DFT results

## (331)-oriented cubic PdInSn surface (F4̄3m)
r²SCAN results
surface energy γ: 0.81 J/m2

## (101̄2)-oriented hexagonal LiNiBi surface (P6₃/mmc), no spin
r2SCAN+rVV10 results
surface energy γ: 0.65 J/m2